Simulation summary

HSE06@PBE predicts that a thortveitite-type In2Si2O7(110) slab (15.6 Å slab) has an ionization potential (IP) of 8.67 eV.